Relaxed structures from a DFT study of the reaction AlH3(N(CH3)3)* → AlH3* + N(CH3)3* on Al-terminated Al3Ti(110) precovered with 3.6 CH3CH(CH3)O per nm²

They can include metastable forms and reference structures, such as a clean host or a free molecule. Learned potentials proposed many of the starting structures, and made any amorphous part.

A slab (Al66C15H35O5Ti18), relaxed in rev-vdW-DF2 with the first 48 atoms held:
139
Lattice="10.842 0 0 -2.7105 12.9145 0 0 0 27.5" pbc="T T F"
Al 1.355 2.152 6
Al 4.066 2.152 6
Al 6.776 2.152 6
Al 9.487 2.152 6
Al -1.355 6.457 6
Al 1.355 6.457 6
Al 4.066 6.457 6
Al 6.776 6.457 6
Al -1.355 10.762 6
Al 1.355 10.762 6
Al 4.066 10.762 6
Al 6.776 10.762 6
Al 0 0 7.355
Ti 2.711 0 7.355
Al 5.421 0 7.355
Ti 8.132 0 7.355
Ti 0 4.305 7.355
Al 2.71 4.305 7.355
Ti 5.421 4.305 7.355
Al 8.132 4.305 7.355
Al 0 8.61 7.355
Ti 2.711 8.61 7.355
Al 5.421 8.61 7.355
Ti 8.131 8.61 7.355
Al 1.355 2.152 8.71
Al 4.066 2.152 8.71
Al 6.776 2.152 8.71
Al 9.487 2.152 8.71
Al -1.355 6.457 8.71
Al 1.355 6.457 8.71
Al 4.066 6.457 8.71
Al 6.776 6.457 8.71
Al -1.355 10.762 8.71
Al 1.355 10.762 8.71
Al 4.066 10.762 8.71
Al 6.776 10.762 8.71
Ti 0 0 10.066
Al 2.711 0 10.066
Ti 5.421 0 10.066
Al 8.132 0 10.066
Al 0 4.305 10.066
Ti 2.71 4.305 10.066
Al 5.421 4.305 10.066
Ti 8.132 4.305 10.066
Ti 0 8.61 10.066
Al 2.711 8.61 10.066
Ti 5.421 8.61 10.066
Al 8.131 8.61 10.066
Al 1.367 2.144 11.418
Al 4.085 2.144 11.411
Al 6.767 2.158 11.406
Al 9.481 2.152 11.417
Al 1.366 6.447 11.38
Al 4.075 6.462 11.396
Al 6.764 6.464 11.39
Al -1.357 10.745 11.426
Al 1.343 10.745 11.423
Al 4.065 10.762 11.415
Al 6.769 10.755 11.424
Al 9.476 6.441 11.46
Ti 2.703 -0.001 12.727
Ti 8.139 0.016 12.74
Ti 5.425 4.314 12.7
Ti 2.703 8.584 12.745
Ti 8.116 8.563 12.746
Ti 0.016 4.316 12.779
Al 5.41 8.607 12.81
Al -0.016 8.539 12.89
Al 2.71 12.897 12.921
Al 2.732 4.263 12.99
Al 8.134 4.336 13.023
Al 8.134 12.889 13.005
Al 1.381 6.44 14.005
Al 1.338 2.133 14.072
Al 3.994 2.087 14.079
Al 6.843 2.11 14.067
Al 9.515 2.156 14.068
Al 4.038 6.453 14.084
Al 6.754 6.498 14.098
Al -1.407 10.657 14.09
Al 1.392 10.693 14.096
Al 4.011 10.663 14.085
Al 6.833 10.669 14.093
Al -1.357 6.496 14.364
O 5.42 2.386 15.301
O 5.416 10.924 15.339
O -0.011 10.788 15.361
O 5.367 6.565 15.454
O 9.434 6.518 16.133
H 5.433 8.542 16.059
H -0.086 4.181 16.399
C 5.326 7.553 16.54
H 3.152 7.659 16.544
H 7.844 0.398 16.597
H 6.738 4.337 16.63
H 4.157 4.387 16.588
H 3.593 12.418 16.565
C 5.407 2.634 16.745
H 0.588 6.555 16.697
H 3.242 2.869 16.817
C -0.078 10.781 16.818
C 5.36 11.175 16.777
H -1.023 12.737 16.849
H 7.576 2.781 16.858
H 7.329 12.059 16.895
H 7.456 7.321 16.95
H 1.169 9.014 16.968
C 4.591 12.459 17.032
H 0.745 12.769 17.043
C 4.155 3.416 17.105
C 6.682 3.361 17.135
C -0.407 6.217 17.084
H -1.003 10.233 17.077
H 7.31 10.283 17.124
H 2.055 10.557 17.113
H 5.376 1.641 17.231
C 3.981 7.469 17.244
H 4.811 10.323 17.221
C -0.318 4.713 17.335
C 6.77 11.218 17.338
C -0.171 12.217 17.311
C 1.121 10.034 17.375
C 6.491 7.312 17.481
H 9.558 4.341 17.714
H 3.841 6.475 17.696
H 6.385 6.338 17.984
H 3.927 8.22 18.048
H 0.466 4.479 18.075
H 4.467 12.622 18.114
H 6.707 3.525 18.223
H 4.12 3.591 18.192
H -0.832 8.052 18.165
H 6.512 8.094 18.257
C -0.699 6.98 18.374
H 6.739 11.359 18.429
H -0.29 12.242 18.406
H 1.057 9.971 18.473
H 9.213 6.605 18.831
H 0.12 6.86 19.101
